Simulation summary

At the rev-vdW-DF2 level, Mo((CH3)3CN)2 adsorbed on Mo(321) shows a net Bader charge on the adsorbate of -1.33 e, a work function change on adsorption (one adsorbate per 1.67 nm²) of -0.79 eV and a highest harmonic wavenumber of the adsorbate of 3018 cm-1.

At the r2SCAN+rVV10 level, HCHO on TiN(111) with surface NH groups at full coverage in the next nitrogen lattice positions (associative (non-dissociative) adsorption at 1.08 nm⁻²) (remark: an idealized termination) shows a net Bader charge on the adsorbate of -0.07 e and a work function change on adsorption of 0.16 eV.

According to r2SCAN+rVV10, MeOH adsorbed on hydroxylated α-Al2O3(0001), with 15.3 bridging OH per nm² (associative (non-dissociative) adsorption at 0.73 nm⁻²) has a net Bader charge on the adsorbate of -0.03 e and a vacuum level shift on adsorption of 0.16 eV.

According to rev-vdW-DF2, Ru(cymene)(chd) adsorbed on Ru(0001) precovered with 3.8 NH per nm² (1.59 nm² cell, chd: 1,3-cyclohexadiene, cymene: p-cymene) has a net Bader charge on the adsorbate of -0.03 e, a work function change on adsorption of -0.33 eV and a highest harmonic wavenumber of the adsorbate of 3075 cm-1.

At the r2SCAN+rVV10 level, CO on the fully Si–Cl terminated Si(111) surface (associative (non-dissociative) adsorption at 0.87 nm⁻²) shows a net Bader charge on the adsorbate of 0.00 e and a vacuum level shift on adsorption of 0.00 eV.

According to r2SCAN+rVV10, Al(NMe2)3 adsorbed on α-cristobalite SiO2(101) with 2.4 OSiMe3 and 2.4 OH per nm² (associative (non-dissociative) adsorption at 0.61 nm⁻²) (remark: distant slab atoms move, so it may depend on the cell's size; one of several forms of this termination) has a net Bader charge on the adsorbate of 0.09 e and a vacuum level shift on adsorption of -0.16 eV.

At the rev-vdW-DF2 level, CH4 adsorbed on Ir(111) precovered with 5.8 CH3C per nm² (1.03 nm² cell) shows a net Bader charge on the adsorbate of -0.02 e, a work function change on adsorption of 0.03 eV and a highest harmonic wavenumber of the adsorbate of 3047 cm-1.

According to rev-vdW-DF2, the CH$_{3}$NC(CH$_{3}$)NCH/Rh(111) adsorption system (remark: some starts fell apart, so it may be short-lived) has a net Bader charge on the adsorbate of -0.34 e, a work function change on adsorption (one adsorbate per 1.01 nm²) of -1.55 eV and a highest harmonic wavenumber of the adsorbate of 3052 cm-1.

According to rev-vdW-DF2, Co(iPr-amd)2 adsorbed on Si-terminated CoSi2(111) precovered with 16.1 Si per nm² (1.49 nm² cell, iPr-amd: N,N'-diisopropylacetamidinate) has a net Bader charge on the adsorbate of 0.14 e, a work function change on adsorption of -1.46 eV and a highest harmonic wavenumber of the adsorbate of 3073 cm-1.

At the r2SCAN+rVV10 level, InCl3 adsorbed on fluorinated monoclinic HfO2(-111), with 18.3 F per nm² (coverage 0.76 per nm², intact) (remark: partly dissociated, with a bond stretched by over 18%; the surface is metastable, as it has a lower form; a bond of the surface opens) shows a net Bader charge on the adsorbate of 0.16 e and a vacuum level shift on adsorption of 0.23 eV.